Simulation summary

Formula; System; Method; Remark; Thermochemical reaction threshold ΔE(0 K) [eV]
the gas-phase dissociative electron attachment e⁻ + GaH(PH3) → Ga(PH3)⁻ + H; -; PBE0-D3(BJ)//ωB97X-D3(BJ); not checked against measurements; 2.26
gas-phase dissociative electron attachment e⁻ + W(OMe)4 → W(OMe)3⁻ + OCH3; -; r2SCAN-D4//ωB97X-D3(BJ); not checked against measurements; 3.86
dissociative electron ionisation of isolated RuCl(CO) (products: RuCl, CO⁺, 2 e⁻); -; r2SCAN-D4//ωB97X-D3(BJ); "not checked against measurements; a ground state's spin is unsure"; 16.11
gas-phase electron-impact dissociative ionization e + SiHI → SiH⁺ + I + 2e; -; ωB97M-V//ωB97X-D3(BJ); not checked against measurements; 10.71
gas-phase electron-impact dissociative ionization e + HfHF2 → HfF2⁺ + H + 2e; -; ωB97M-V//ωB97X-D3(BJ); not checked against measurements; 10.67
gas-phase dissociative ionization e⁻ + GeH2Me → GeHMe + H⁺ + 2 e⁻; -; PBE0-D3(BJ)//ωB97X-D3(BJ); not checked against measurements; 16.02
the gas-phase dissociative electron attachment e⁻ + TiF(OH) → Ti(OH)⁻ + F; -; ωB97M-V//ωB97X-D3(BJ); not checked against measurements; 5.77
the gas-phase ion-pair formation e⁻ + Cu(acac)2 → Cu(acac)⁺ + acac⁻ + e⁻; acac: acetylacetonato; B2GP-PLYP-D3(BJ)//ωB97X-D3(BJ); not checked against measurements; 8.22
gas-phase electron-impact dissociative ionization e + PdH2 → PdH⁺ + H + 2e; -; B2GP-PLYP-D3(BJ)//ωB97X-D3(BJ); "not checked against measurements; a species has a lower, rearranged form"; 9.66
gas-phase electron-impact dissociative ionization e + TeO(OH)2 → Te(OH)2⁺ + O + 2e; -; r2SCAN-D4//ωB97X-D3(BJ); not checked against measurements; 12.54
gas-phase dissociative attachment (e + Ir(PF3)3 → PF3 + Ir(PF3)2⁻); -; PBE0-D3(BJ)//ωB97X-D3(BJ); not checked against measurements; -0.70
gas-phase dissociative ionization e⁻ + IrMe(CO) → Ir(CO)⁺ + CH3 + 2 e⁻; -; CCSD(T)//ωB97X-D3(BJ); "not checked against measurements; includes a large, rough spin-orbit shift"; 11.08
gas-phase dissociative attachment (e + Re(OH)4 → OH⁻ + Re(OH)3); -; ωB97M-V//ωB97X-D3(BJ); not checked against measurements; 1.67
ion-pair production in the gas phase (e + AsHCl2 → AsCl2⁺ + H⁻ + e); -; CCSD(T)//ωB97X-D3(BJ); not checked against measurements; 10.67
gas-phase dissociative ionization e⁻ + SeH(OEt) → Se(OEt) + H⁺ + 2 e⁻; -; ωB97M-V//ωB97X-D3(BJ); not checked against measurements; 16.38
gas-phase dissociative ionization e⁻ + Te(OH)(OiPr) → Te(OH)⁺ + OiPr + 2 e⁻; -; r2SCAN-D4//ωB97X-D3(BJ); not checked against measurements; 10.83